compound & space group & method & me* [m_e] \\
\hline
In6Se5S & Cm, monoclinic & r2SCAN+rVV10 & 0.11 \\